Calculated properties

According to DFT-r2SCAN, a substitutional thallium impurity (TlSi) in diamond cubic silicon (space group Fd-3m, no. 227) (net charge -1 e) (remark: such values missed their lab check; one k-point can split like atoms by about 0.3 eV; the frozen core may make Si's shifts 10 to 20% too large) has an initial-state Si 2p binding-energy shift from the perfect crystal (mean over 4 atoms 2.5 Å from the defect's centre) of -0.68 eV and an initial-state Si 2p binding-energy shift from the perfect crystal (mean over 12 atoms 3.9 Å from the defect's centre) of -0.33 eV.
At the r2SCAN + Landauer transport level, the Σ25 (430)[001] symmetric tilt grain boundary in fcc Cu (remark: this method missed its lab check) shows a specific resistance of 0.0798 fΩ m², a mean electron reflection probability of 8.52 % and a Landauer conductance per area of 1.069 ×10¹⁵ S/m².
According to B3LYP-D4/C-PCM, the cleavage of the Ge–Ge bond in Ge(OH)3-GeH3 (Ge cluster model) by F⁻ in aqueous solution (3 extra explicit H2O, [etchant] = 1 M, associative pathway) (remark: this method missed its lab check; ωB97M-V's barriers for Ge and SiGe are far above those from measured etch rates) has a Gibbs energy rise at 25 °C (between the two points that set ωB97M-V's barrier) of 144.1 kJ/mol.
According to transition-state theory on ωB97M(2)//PBE0-D3(BJ), the gas-phase reaction Rh(allyl)3 + H2 → Rh(allyl)2H + propene (remark: not checked against measurements; oxidative addition wasn't searched) has a log10 of the rate per molecule in s⁻¹ under 100 Pa of the co-reactant (200 °C) of -8.3, a log10 of the rate per molecule in s⁻¹ under 100 Pa of the co-reactant (300 °C) of -6.2 and a log10 of the rate per molecule in s⁻¹ under 100 Pa of the co-reactant (400 °C) of -4.7.
At the RPBE ΔSCF on r2SCAN+rVV10 geometries level, an F atom (bonded to Ru of the surface; one of 3 alike) of reacted ClF3 (split into Cl (on Ru) and 3 × F (on Ru)) on Ru(0001), with a quarter layer of O in hcp hollows (2×2) (coverage 0.99 per nm²) (remark: not checked against measurements; other products may be lower) shows a core-level F 1s binding-energy shift (relative to F bonded to Cl in gaseous ClF3, the mean over its unlike such atoms, after adding the adsorbate-free surface's work function) of -5.89 eV.
According to LC-ωPBE-D3(BJ)/SMD//B3LYP-D4 with no outer waters, the aqueous conversion of [NbOF2(OH)2(H2O)]⁻ (distorted octahedral, singlet) to [NbOF2(OH)2]⁻ (square pyramidal, singlet) (H₂O(l) used to balance the equation) (remark: not checked against measurements) has a standard Gibbs energy change at 25 °C of -2.0 kJ/mol.
At the r2SCAN+rVV10//rev-vdW-DF2 level, CH2NC* → CH2* + CN* on Co/Si-terminated CoSi(100) (remark: the same calculation in rev-vdW-DF2 missed its lab check; the slab's lower magnetic state isn't used) shows an activation barrier from the adsorbed reactant of 1.06 eV.
According to LAK on r2SCAN geometries, an O atom (bonded to 2 Ga and 1 Zn; 3.89 Å from the defect) at interstitial H (charge +1; as a hydroxyl; nearest metals In at 2.8 Å, Zn at 2.9 Å, In at 3.0 Å, Zn at 3.0 Å and In at 3.1 Å) in low-density amorphous structure of InGaZnO4 at 5.24 grams per cubic centimetre (remark: such values missed their lab check; a learned potential made the glass; includes a lasting rearrangement of the glass) has a quadrupole coupling C_Q of ¹⁷O of -5.60 MHz.
According to r2SCAN+rVV10, pseudomorphic Pb on monolayer WS2 has a biaxial misfit strain (positive if stretched) (against its own fcc (111)) of -9.5 %.
According to r2SCAN-D4/SMD//B3LYP-D4 with no outer waters, the aqueous conversion of [Cu(HO2)(H2O)4]⁺ (square pyramidal, doublet, ligand bound by 1 O, protonated at O) to [Cu(HO2)(H2O)5]⁺ (octahedral, doublet, ligand bound by 1 O, protonated at O) (balanced by liquid water; ligand, in any protonation state: peroxide) (remark: not checked against measurements) has a standard Gibbs energy change at 25 °C of 6.0 kJ/mol.
At the one-shot HSE06 on r2SCAN+rVV10 orbitals and geometries level, a c-HfO2 (111) slab in vacuum (Fm-3m, 2 cation layers) (bare surfaces) (remark: not checked against measurements; the k-mesh can miss a band edge) shows an ionisation energy (mean of both faces) of 7.98 eV, an electron affinity (mean of both faces) of 1.67 eV and a theoretical band gap (counting any surface states) of 6.31 eV.
According to rev-vdW-DF2, the elementary step Ta(CH3)3(NH3)Cl2(ad) → Ta(CH3)2(NH3)Cl2(ad) + CH3(ad) on ε-TaN(10-11) terminated by N atoms (remark: this method missed its lab check; the barrier may be far too high, as the path may not begin at the reactant's lowest pose) has an activation barrier from the adsorbed reactant of 0.66 eV.
According to LAK on r2SCAN geometries, an O atom (bonded to 3 Ga; 3.59 Å from the defect) at interstitial H (charge -1; as a hydroxyl; nearest metals Zn at 2.3 Å, Ga at 2.4 Å, Ga at 2.4 Å, In at 2.8 Å and In at 2.9 Å) in amorphous In-Ga-Zn oxide (In:Ga:Zn = 2:2:1) (remark: such values missed their lab check; a learned potential made the glass; it may ionize in a larger cell; metals trap two of the electrons, and in HSE06 such forms are almost never as stable as charge +1) has a quadrupole coupling C_Q of ¹⁷O of 5.02 MHz.
At the r2SCAN+rVV10 level, one Cu atom on free-standing pristine monolayer 1T-HfSe2 (at the transition state for passing through) (remark: the spin state depends on the k-mesh) shows a Hirshfeld moment of Cu of 0.01 μB and a net spin moment of 1 μB.
At the ωB97X-D3(BJ) level, gaseous HNEt2 (name: diethylamine) shows a shortest C-H bond length of 1.101 Å, a longest C-H bond length of 1.112 Å, a C-C bond length of 1.523 Å, a C-N bond length of 1.457 Å and a N-H bond length of 1.015 Å.
According to LC-ωPBE-D3(BJ)/SMD//B3LYP-D4, NH2O⁻-mediated Si–N bond breaking in the Si(NHSiH3)3-NH2 cluster model of silicon nitride in water (3 extra explicit H2O, [etchant] = 1 M, associative pathway) (remark: this method missed its lab check) has a Gibbs energy of the reactant complex relative to the separated reactants (25 °C) of 22.0 kJ/mol, a Gibbs energy of the first transition state relative to the separated reactants (Si-O forms, 25 °C) of 63.5 kJ/mol, a Gibbs energy of the first intermediate relative to the separated reactants (adduct, 25 °C) of 46.6 kJ/mol, a Gibbs energy of the second transition state relative to the separated reactants (H transfer, 25 °C) of 48.3 kJ/mol, a Gibbs energy of the second intermediate relative to the separated reactants (adduct, 25 °C) of 40.6 kJ/mol and a Gibbs energy of the third transition state relative to the separated reactants (Si-O forms, 25 °C) of 70.2 kJ/mol.